DFT results

Formula & Space group & Functional & Result \\
\hline
Y$_{2}$ZnSn intermetallic & P2$_{1}$/m & r²SCAN & electrons per atom (filled shells, Y 4d) 2.1; band centre from the Fermi level (filled shells, Y 4d) -1.52 eV; electrons per atom (filled shells, Zn 3d) 9.9; band centre from the Fermi level (filled shells, Zn 3d) -7.11 eV; electrons per atom (filled shells, Sn 5s) 1.4; band centre from the Fermi level (filled shells, Sn 5s) -7.56 eV \\
CaPd4AuSn2 & R-3m & r²SCAN & electrons per atom (filled shells, Sn 5p) 2.9; band centre from the Fermi level (filled shells, Sn 5p) -3.43 eV \\
Pd7ZnP2Te2 & I4/mmm & r²SCAN & electrons per atom (filled shells, Te 5s) 1.8; band centre from the Fermi level (filled shells, Te 5s) -11.54 eV; electrons per atom (filled shells, Te 5p) 4.1; band centre from the Fermi level (filled shells, Te 5p) -3.37 eV \\
strontium cobalt iridium phosphide SrCoIrP$_{2}$ & I$\bar{4}$m2 & r²SCAN & electrons per atom (filled shells, Co 3d) 7.9; band centre from the Fermi level (filled shells, Co 3d) -2.31 eV; electrons per atom (filled shells, Ir 5d) 7.8; band centre from the Fermi level (filled shells, Ir 5d) -4.45 eV; electrons per atom (filled shells, P 3p) 3.9; band centre from the Fermi level (filled shells, P 3p) -4.87 eV \\
La$_{2}$Cu$_{7}$Al$_{3}$ intermetallic & P2/m & r²SCAN & electrons per atom (filled shells, La 5d) 2.6; band centre from the Fermi level (filled shells, La 5d) -2.33 eV; electrons per atom (filled shells, La 4f) 0.2; band centre from the Fermi level (filled shells, La 4f) -2.12 eV; electrons per atom (filled shells, Cu 3d) 9.7; band centre from the Fermi level (filled shells, Cu 3d) -3.21 eV \\
PbZr(BO$_{3}$)$_{2}$ & R$\bar{3}$c & r²SCAN & electrons per atom (filled shells, Pb 6s) 1.9; band centre from the valence band top (filled shells, Pb 6s) -5.31 eV; electrons per atom (filled shells, Pb 6p) 0.8; band centre from the valence band top (filled shells, Pb 6p) -3.24 eV; electrons per atom (filled shells, Zr 4d) 1.7; band centre from the valence band top (filled shells, Zr 4d) -3.94 eV \\
LaAu$_{3}$Zn$_{9}$ intermetallic & C2/m & r²SCAN & electrons per atom (filled shells, Zn 3d) 10; band centre from the Fermi level (filled shells, Zn 3d) -7.54 eV \\
LaMgAg$_{2}$ intermetallic & P6$_{3}$/mmc & r²SCAN & electrons per atom (filled shells, La 5d) 2.6; band centre from the Fermi level (filled shells, La 5d) -1.83 eV; electrons per atom (filled shells, La 4f) 0.1; band centre from the Fermi level (filled shells, La 4f) -1.96 eV; electrons per atom (filled shells, Ag 4d) 9.8; band centre from the Fermi level (filled shells, Ag 4d) -5.17 eV \\
cerium cobalt silicide CeCoSi & P4/nmm & r²SCAN & electrons per atom (filled shells, Si 3p) 2.9; band centre from the Fermi level (filled shells, Si 3p) -2.97 eV \\
nickel tin antimonide Ni$_{9}$SnSb$_{2}$ & P4/mmm & r²SCAN & electrons per atom (filled shells, Ni 3d) 8.9; band centre from the Fermi level (filled shells, Ni 3d) -2.05 eV; electrons per atom (filled shells, Sn 5s) 1.5; band centre from the Fermi level (filled shells, Sn 5s) -8.83 eV; electrons per atom (filled shells, Sn 5p) 3.0; band centre from the Fermi level (filled shells, Sn 5p) -4.75 eV \\
Y$_{3}$CoGa$_{3}$Sn$_{2}$ intermetallic & P$\bar{6}$2m & r²SCAN & electrons per atom (filled shells, Ga 4p) 2.2; band centre from the Fermi level (filled shells, Ga 4p) -3.34 eV; electrons per atom (filled shells, Sn 5s) 1.3; band centre from the Fermi level (filled shells, Sn 5s) -7.81 eV; electrons per atom (filled shells, Sn 5p) 2.9; band centre from the Fermi level (filled shells, Sn 5p) -2.60 eV \\
C10H20O7 & P-1 & r2SCAN+rVV10 & electrons per atom (filled shells, C 2p) 2.7; band centre from the valence band top (filled shells, C 2p) -4.78 eV; electrons per atom (filled shells, H 1s) 0.6; band centre from the valence band top (filled shells, H 1s) -5.32 eV; electrons per atom (filled shells, O 2p) 4.8; band centre from the valence band top (filled shells, O 2p) -3.80 eV \\
magnesium iron gallium oxide MgFeGa$_{4}$O$_{8}$ & Cm & r2SCAN+U & electrons per atom (filled shells, O 2p) 5.1; band centre from the valence band top (filled shells, O 2p) -4.72 eV \\
Ge$_{3}$SbTe$_{6}$ & P2$_{1}$/m & r2SCAN+rVV10 & electrons per atom (filled shells, Ge 4s) 1.8; band centre from the Fermi level (filled shells, Ge 4s) -7.72 eV; electrons per atom (filled shells, Ge 4p) 2.3; electrons per atom (filled shells, Sb 5s) 1.9; band centre from the Fermi level (filled shells, Sb 5s) -9.14 eV; electrons per atom (filled shells, Sb 5p) 2.9 \\
potassium copper osmium oxide K$_{2}$Cu$_{2}$OsO$_{6}$ & R$\bar{3}$m & r2SCAN+U & electrons per atom (filled shells, K 3p) 6.0; band centre from the valence band top (filled shells, K 3p) -12.71 eV; electrons per atom (filled shells, Cu 3d) 9.6; band centre from the valence band top (filled shells, Cu 3d) -2.30 eV; electrons per atom (filled shells, Os 5d) 4.8; band centre from the valence band top (filled shells, Os 5d) -6.06 eV \\
Mg$_{3}$IrPd$_{2}$Ga$_{3}$ intermetallic & P$\bar{6}$2m & r²SCAN & electrons per atom (filled shells, Ga 4p) 2.6; band centre from the Fermi level (filled shells, Ga 4p) -3.41 eV \\
Cr2PaTiO8 & I-4m2 & r2SCAN+U & electrons per atom (filled shells, Ti 3d) 1.8; band centre from the valence band top (filled shells, Ti 3d) -4.44 eV; electrons per atom (filled shells, O 2p) 4.8; band centre from the valence band top (filled shells, O 2p) -3.93 eV \\
rubidium vanadium tungsten oxide RbV$_{2}$WO$_{8}$ & C2/m & r2SCAN+U & electrons per atom (filled shells, Rb 4p) 6.0; band centre from the Fermi level (filled shells, Rb 4p) -10.67 eV; electrons per atom (filled shells, V 3d) 2.9; band centre from the Fermi level (filled shells, V 3d) -5.35 eV; electrons per atom (filled shells, W 5d) 3.1; band centre from the Fermi level (filled shells, W 5d) -6.23 eV \\
NiRh$_{2}$ intermetallic & P4/nmm & r²SCAN & electrons per atom (filled shells, Ni 3d) 8.7; band centre from the Fermi level (filled shells, Ni 3d) -2.28 eV; electrons per atom (filled shells, Rh 4d) 8.2; band centre from the Fermi level (filled shells, Rh 4d) -3.13 eV \\
CoRhAs & P4/nmm & r²SCAN & electrons per atom (filled shells, As 4p) 3.5; band centre from the Fermi level (filled shells, As 4p) -5.41 eV \\
CeCo9Si4 & I4/mcm & r²SCAN & electrons per atom (filled shells, Ce 5d) 2.6; band centre from the Fermi level (filled shells, Ce 5d) -3.11 eV; electrons per atom (filled shells, Ce 4f) 1.0; band centre from the Fermi level (filled shells, Ce 4f) -1.03 eV; electrons per atom (filled shells, Co 3d) 7.9; band centre from the Fermi level (filled shells, Co 3d) -2.54 eV \\
actinium tin sulfide Ac$_{2}$SnS$_{5}$ & Pbam & r²SCAN & electrons per atom (filled shells, S 3p) 4.6; band centre from the valence band top (filled shells, S 3p) -2.51 eV \\
ordered Rb$_{2}$Te$_{0.5}$Se$_{0.5}$ & P4/mmm & r2SCAN+rVV10 & electrons per atom (filled shells, Rb 4p) 6.0; band centre from the valence band top (filled shells, Rb 4p) -10.85 eV; electrons per atom (filled shells, Te 5s) 1.8; band centre from the valence band top (filled shells, Te 5s) -8.63 eV; electrons per atom (filled shells, Te 5p) 5.4; band centre from the valence band top (filled shells, Te 5p) -0.29 eV \\
Y2Ag3SbSe6 & C2/m & r²SCAN & electrons per atom (filled shells, Ag 4d) 9.9; band centre from the valence band top (filled shells, Ag 4d) -3.65 eV; electrons per atom (filled shells, Y 4d) 1.8; electrons per atom (filled shells, Sb 5s) 1.9; band centre from the valence band top (filled shells, Sb 5s) -8.54 eV; electrons per atom (filled shells, Sb 5p) 2.4 \\
C$_{4}$H$_{6}$CdO$_{2}$S$_{4}$ & C2/c & r2SCAN+rVV10 & electrons per atom (filled shells, Cd 4d) 10; band centre from the valence band top (filled shells, Cd 4d) -7.70 eV; electrons per atom (filled shells, H 1s) 0.6; band centre from the valence band top (filled shells, H 1s) -5.72 eV; electrons per atom (filled shells, C 2p) 2.4; band centre from the valence band top (filled shells, C 2p) -5.79 eV \\
bismuth tin selenide BiSnSe$_{3}$ & P2$_{1}$/m & r2SCAN+rVV10 & electrons per atom (filled shells, Bi 6s) 2.0; band centre from the Fermi level (filled shells, Bi 6s) -11.00 eV; electrons per atom (filled shells, Bi 6p) 2.3; electrons per atom (filled shells, Sn 5s) 1.6; band centre from the Fermi level (filled shells, Sn 5s) -6.68 eV; electrons per atom (filled shells, Sn 5p) 1.9 \\
calcium nickel rhodium germanide Ca$_{2}$Ni$_{2}$RhGe$_{2}$ & Pmma & r²SCAN & electrons per atom (filled shells, Ni 3d) 9.0; band centre from the Fermi level (filled shells, Ni 3d) -1.92 eV; electrons per atom (filled shells, Rh 4d) 8.5; band centre from the Fermi level (filled shells, Rh 4d) -2.60 eV; electrons per atom (filled shells, Ge 4s) 1.6; band centre from the Fermi level (filled shells, Ge 4s) -9.11 eV \\
manganese nickel phosphide MnNiP & P$\bar{6}$2m & r²SCAN & electrons per atom (filled shells, Mn 3d) 5.7; band centre from the Fermi level (filled shells, Mn 3d) -2.91 eV; electrons per atom (filled shells, Ni 3d) 8.9; band centre from the Fermi level (filled shells, Ni 3d) -2.65 eV; electrons per atom (filled shells, P 3p) 4.0; band centre from the Fermi level (filled shells, P 3p) -5.47 eV \\
Ca$_{3}$Pd$_{3}$Zn intermetallic & Cmcm & r²SCAN & electrons per atom (filled shells, Pd 4d) 9.7; band centre from the Fermi level (filled shells, Pd 4d) -3.02 eV; electrons per atom (filled shells, Zn 3d) 10; band centre from the Fermi level (filled shells, Zn 3d) -7.33 eV \\
cesium calcium rhodium fluoride CsCaRhF$_{6}$ & Imma & r²SCAN & electrons per atom (filled shells, Cs 5p) 6.0; band centre from the valence band top (filled shells, Cs 5p) -7.11 eV; electrons per atom (filled shells, Rh 4d) 7.0; band centre from the valence band top (filled shells, Rh 4d) -2.01 eV; electrons per atom (filled shells, F 2p) 5.7; band centre from the valence band top (filled shells, F 2p) -4.02 eV \\
YScGa$_{6}$ intermetallic & P$\bar{6}$m2 & r²SCAN & electrons per atom (filled shells, Ga 4p) 2.1; band centre from the Fermi level (filled shells, Ga 4p) -3.70 eV \\
yttrium zinc silicide Y$_{3}$ZnSi$_{2}$ & Pnma & r²SCAN & electrons per atom (filled shells, Y 4d) 2.1; band centre from the Fermi level (filled shells, Y 4d) -1.94 eV; electrons per atom (filled shells, Zn 3d) 9.9; band centre from the Fermi level (filled shells, Zn 3d) -7.72 eV; electrons per atom (filled shells, Si 3p) 3.4; band centre from the Fermi level (filled shells, Si 3p) -2.33 eV \\